Simulation summary

Ni replacing Ga (Ni_Ga) in gallium monoarsenide was studied in r2SCAN, where its Bader charge of the Ni atom (defect charge -1) equals 0.34 e and its Bader charge of the Ni atom (defect charge -2) equals 0.16 e.
Within HSE06, a Si dangling bond (backed by three Si, a centre of the Pb family) near the interface of Si2N2O on a Si(001) substrate (distance from interface 1 into the Si: 0.9 Å) (remark: one site in one model; this method failed its lab check) is found to have a transition level above valence band of amorphous Si2N2O (0/-1) of 2.60 eV and a transition level below conduction band of amorphous Si2N2O (0/-1) of 2.41 eV.
The N–Al complex (N_O–Al_Hf) in m-hafnium(IV) oxide (charge +2, on the O site with 3 Hf at 2.04 to 2.14 Å, atom: N with 2 O at 1.43 to 1.47 Å, 1 Al at 1.89 Å and 1 Hf at 2.43 Å, part of the defect) was studied in HSE06 ΔSCF on r2SCAN geometries (remark: such values missed their lab check), where its core-level N 1s binding-energy shift (relative to N on O's site at charge -1) equals 6.14 eV.
initially bare β-Si3N4(10-10), after adsorbing 4.5 HF per nm² (1.32 nm² cell) was studied in r2SCAN+rVV10 (remark: a rebuilt layer, which a real surface needn't reach), where its mean Bader charge (added H bonded to 1 N) equals 0.40 e and its mean H-N bond length (added H bonded to 1 N) equals 1.010 Å.
NO on Si(100)-(2×1) bearing an OH–H pair on every dimer in the same-side (non-alternating) arrangement along the row (coverage 0.85 per nm², reacted: its N on 2 Si, its O on 1 Si, inserted into a surface bond, and in the surface 2 Si-Si bonds opened) was studied in r2SCAN+rVV10 (remark: not checked against measurements; other products may be lower), where its reactive adsorption energy from the gas (negative if exothermic) equals -1.84 eV.
Within ωB97M-V//ωB97X-D3(BJ), gaseous Rh(CO)2 is found to have a ground-state spin multiplicity of 2.
An O atom (bonded to 2 Ga and 1 Zn; 2.39 Å from the defect) at an O vacancy (charge +2; the missing O was bonded to 1 In and 2 Ga; nearest metals Ga at 1.9 Å, Ga at 2.0 Å, In at 2.4 Å, Ga at 3.3 Å and Ga at 3.5 Å) in low-density a-InGaZnO4 model with ρ = 4.75 g·cm⁻³ was studied in LAK on r2SCAN geometries (remark: such values missed their lab check; a learned potential made the glass; the sign means little, as η is near 1), where its quadrupole coupling C_Q of ¹⁷O equals -4.61 MHz.
Within ωB97X-D3(BJ), the gas-phase reaction Ga(CH3)3 + HCOOH → Ga(HCOO)(CH3)2 + CH4 is found to have a reaction entropy at 298 K and 1 bar of -41.2 J/(mol K) and a zero-point contribution to the reaction enthalpy of 1.0 kJ/mol.
MoO2Cl2 adsorbed on a full inhibitor layer of acetic acid (bound by AcOH → C2H3O2* + H*; 3.2 per nm²) on clean C54-TiSi2(001) surface (surface cell area 1.57 nm²) was studied in transition-state theory on optB88-vdW//r2SCAN+rVV10 (remark: not checked against measurements; the slab has a lower form; with estimated vibrations), where its Arrhenius activation energy of molecular desorption (400 °C) equals 1.77 eV, its log10 of the rate constant of molecular desorption in s⁻¹ (250 °C) equals 2.2, its log10 of the rate constant of molecular desorption in s⁻¹ (400 °C) equals 6.0 and its log10 of the rate constant of molecular desorption in s⁻¹ (550 °C) equals 8.4.
Within r2SCAN+rVV10, the reaction Ni(CH3)* + F* + CH4(g) → Ni(CH3)2* + HF(g) at a top Ni atom (originally bonded to 5 F) on NiF2(110) (1.20 nm² cell) (remark: not checked against measurements; includes a rearrangement of the surface) is found to have a reaction energy of the ligand's uptake of 2.26 eV.
an isolated neutral Sb–Hf atom pair (collision: head-on, energy: CM frame, electronic state: lowest found) was studied in scalar-relativistic Hartree-Fock (remark: not checked against measurements), where its distance of closest approach (at 300 eV) equals 0.990 Å, its distance of closest approach (at 1000 eV) equals 0.739 Å and its distance of closest approach (at 3000 eV) equals 0.544 Å.
Within r2SCAN+rVV10//rev-vdW-DF2, the reaction MoOCl4(g) + 2 HCHO(g) → Mo(s) + CO2(g) + CO(g) + 4 HCl(g) (remark: this method missed its lab check, putting depositions too far uphill) is found to have an electronic reaction energy of 0.86 eV, a reaction free energy with each gas at 1 bar (200 °C) of -1.24 eV, a reaction free energy with each gas at 1 bar (300 °C) of -1.62 eV and a reaction free energy with each gas at 1 bar (400 °C) of -2.00 eV.
gaseous AlH3 (10 Pa diluted in 100 Pa N2) was studied in unimolecular rate theory on ωB97M(2)//PBE0-D3(BJ) (remark: the same calculation in ωB97M-V missed its lab check on main-group rates), where its log10 of the total one-step unimolecular decomposition rate in s⁻¹ (100 °C) equals -28.4, its log10 of the total one-step unimolecular decomposition rate in s⁻¹ (200 °C) equals -20.1, its log10 of the total one-step unimolecular decomposition rate in s⁻¹ (300 °C) equals -14.7 and its log10 of the total one-step unimolecular decomposition rate in s⁻¹ (400 °C) equals -10.9.
Sn replacing Al (Sn_Al) in alpha-aluminum(III) oxide [R-3c] (net charge +1 per defect, number density 1 x 10^20/cm^3, scattering by free charge carriers excluded) was studied in HSE06 (partly with r2SCAN force constants) + T-matrix and Boltzmann transport (remark: the same calculation in r2SCAN missed its lab check on dopants that give free carriers; the defect's scattering is probably a little low), where its mean phonon-defect scattering rate (2 THz) equals 1.2 ns⁻¹, its mean phonon-defect scattering rate (3 THz) equals 10 ns⁻¹, its mean phonon-defect scattering rate (4 THz) equals 83 ns⁻¹, its mean phonon-defect scattering rate (6 THz) equals 170 ns⁻¹, its mean phonon-defect scattering rate (8 THz) equals 100 ns⁻¹ and its mean phonon-defect scattering rate (12 THz) equals 120 ns⁻¹.
Within HSE06, a C vacancy near the interface of SiO2 on 4H-SiC(11-20) (0.8 Å into the 4H-SiC from interface 2, at a site bonded to 1 O + 3 Si, Fermi level at the VBM of 4H-SiC, against graphite) (remark: one site in one model; the defect moves or rebonds away from this site; not checked against measurements) is found to have a formation energy (charge +2) of -4.36 eV and a formation energy (charge +1) of -1.99 eV.
Within scalar-relativistic r2SCAN, an isolated neutral Tc–In atom pair (most stable electronic state found within the spin-unrestricted approach) is found to have an expectation value of S² (1.4 Å apart) of 0.00, an expectation value of S² (1.5 Å apart) of 2.03, an expectation value of S² (1.6 Å apart) of 2.03, an expectation value of S² (1.8 Å apart) of 6.10, an expectation value of S² (2 Å apart) of 6.14 and an expectation value of S² (2.2 Å apart) of 6.23.
Within PBEsol + Kubo-Greenwood, randomly placed Si atoms on Ti sites in titanium(III) nitride [Fm-3m] (12.0 defects per 100 lattice sites, i.e. 24% of the Ti sublattice, static lattice, directionally averaged) (remark: not checked against measurements) is found to have a residual resistivity of 113 μΩ cm and a residual resistivity per defect concentration of 9.4 μΩ cm per % of sites.
the gas-phase abstraction Ir(acac)(cod) + H → Ir(CH3C(O)CHC(CH2)O)(cod) + H2 (acac: acetylacetonate, cod: 1,5-cyclooctadiene) was studied in ωB97X-D3(BJ), where its C-H distance (reacting bond in the first reactant) equals 1.10 Å, its C-H Mayer bond order (reacting bond in the first reactant) equals 0.95, its Hirshfeld charge on the Ir in the first reactant equals 0.20 e and its Hirshfeld charge on the C at the reaction site in the first reactant equals -0.11 e.
Within HSE06, a substitutional fluorine impurity (F_O) in an amorphous oxide of In and Ga in the atomic ratio 1:1 (remark: a learned potential made the glass; not checked against measurements; some sites trap no further electrons; some of its traps are shallow in r2SCAN, and may ionise in a larger cell) is found to have a standard deviation over sites of the transition level (+1/-1) of 0.31 eV.
interstitial C segregated to the IrAl(110)/WC-structured TaN(0001) interface with Ta termination of the TaN (1 solute per 1.14 nm², 9:16 surface unit cell match, twist angle 5.9°, TaN strain -0.4% and -4.2%) was studied in r2SCAN (remark: this method missed its lab check; an idealized interface, with no sites tried inside the TaN; the host has moments that may be an artifact; the conductor would break within itself first), where its Rice-Wang change in the work of separation per solute atom (negative if embrittling) (solute on the TaN fracture surface) equals -0.99 eV and its change in the work of separation per area (solute on the TaN fracture surface) equals -0.14 J/m².
the vapor-phase elimination of atomic O from AlO(OH) to give Al(OH) was studied in PBE0-D3(BJ)//ωB97X-D3(BJ) (remark: not checked against measurements), where its bond dissociation energy at 0 K equals 4.16 eV.
Within ωB97M-V//ωB97X-D3(BJ), the ionizing collision of an electron with a free SnH3(SiH3) molecule producing SnH2(SiH3) + H⁺ + 2e (remark: not checked against measurements) is found to have a thermochemical threshold energy at 0 K of 16.59 eV.
Within r2SCAN on r2SCAN+rVV10 geometries, a C atom (in C2H7HfO3Zn; bonded to 3 H and C) of the adsorbed product of the step Hf-O-H* + ZnEt2 → Hf-O-ZnEt* + C2H6 (earlier: HfCl4 binds at O-H and loses Cl as HCl, then H2O replaces the grafted group's Cl with OH, releasing HCl (three times)) on α-cristobalite SiO2(101) with 4.9 single silanols per nm² (coverage 0.61 per nm²) (remark: the product may have lower forms) is found to have a Bader charge of C (ground state) of -0.02 e, a Bader charge of C (with the core hole, counting its charge) of -1.12 e and an adsorbate's gain of Bader electrons with the core hole (which overstates the charge transfer) of 0.06.
chlorine at a Σ7 (321)[-111] symmetrical tilt grain boundary in face-centered cubic iridium (1.21 at/nm² of solute) was studied in PBEsol (remark: the same calculation in r2SCAN missed its lab check), where its segregation energy from its most stable site in bulk Ir (negative if bound) (most stable site) equals -2.19 eV.
Si(CH3)(OCH(CH2N(CH3)2)(CH3)) adsorbed on Cu(111) was studied in optB88-vdW//rev-vdW-DF2 (remark: the same calculation in rev-vdW-DF2 missed its lab check), where its formation energy (against CH4(g), SiH4(g), H2O(g), NH3(g) and H2(g)) equals 2.81 eV.
W at the symmetric [1-100] tilt grain boundary with (11-22) boundary plane in hcp Ru (Ru-site substitution at the site of greatest compression, GB area per solute 0.95 nm²) was studied in r2SCAN (remark: this method missed its lab check), where its segregation energy from a substitutional site in bulk Ru (negative if bound) equals -0.02 eV.
silicon at the coincidence-lattice interface of molybdenum (110) with the nitrogen-terminated (111) face of TiN (solute at the most compressed of the Mo sites, 0.98 nm² of interface per solute, matching 14:13 surface unit cells, rotated 0.8°, TiN at 0.2% and -2.7% strain) was studied in r2SCAN (remark: not checked against measurements; an idealized interface, with no sites tried inside the TiN), where its segregation energy from a substitutional site in bulk Mo (negative if bound) equals 1.87 eV.
Within HISS, an O vacancy in amorphous In-Ga-Zn oxide (In:Ga:Zn = 4:1:1) (174-atom sample no. 4, Fermi level at the conduction band minimum, against ½O2) (remark: a learned potential made the glass; not checked against measurements; corrected for the glass's own relaxation) is found to have a formation energy at the most stable site (charge +2) of 1.70 eV.
the reaction Ru(CO)* → Ru* + CO* on Al-terminated RuAl(100) was studied in harmonic transition-state theory on optB88-vdW//rev-vdW-DF2 (remark: the same calculation in rev-vdW-DF2 missed its lab check on barriers), where its log10 of the forward rate constant in s⁻¹ (200 °C) equals -8.1, its log10 of the forward rate constant in s⁻¹ (300 °C) equals -4.6, its log10 of the forward rate constant in s⁻¹ (400 °C) equals -2.2 and its log10 of the backward rate constant in s⁻¹ (300 °C, per site at unit coverages) equals 6.9.
Within rev-vdW-DF2, H atom transfer from adsorbed AlH2 to the Al-terminated θ-CuAl2(001) surface, leaving AlH* (remark: the saddle is mainly another motion than the bond's breaking) is found to have a Al-H distance in the transition state (breaking bond) of 2.90 Å, a magnitude of the transition state's imaginary frequency (rigid slab) of 155 cm-1, a net Bader charge on the adsorbate in the transition state of -1.07 e and a zero-point correction to the forward barrier of -0.07 eV.
Cl on O's site in amorphous In-Ga oxide (In:Ga = 2:1) (mean over sites, Fermi level at the conduction band minimum, against ½Cl2 and ½O2) was studied in HSE06 (relaxed in HSE06) (remark: a learned potential made the glass; not checked against measurements; some sites trap no further electrons), where its formation energy (charge +1) equals 2.00 eV.
A surface O atom (bonded to H and Zn, and to C of the adsorbate; donating an H bond to O; 0.6 Å above the adsorbate-free surface's top heavy atom) beside intact adsorbed acetic acid on hydroxylated (0001) surface of wurtzite ZnO with 5.6 bridging OH groups per nm² (adsorbate coverage of 0.92 per nm²) was studied in r2SCAN on r2SCAN+rVV10 geometries (remark: the slab has an unscreened polarization field; at best metastable, as a reacted form is lower; a bond of the surface opens), where its Bader charge of O (ground state) equals -1.23 e and its Bader charge of O (with the core hole, counting its charge) equals -0.74 e.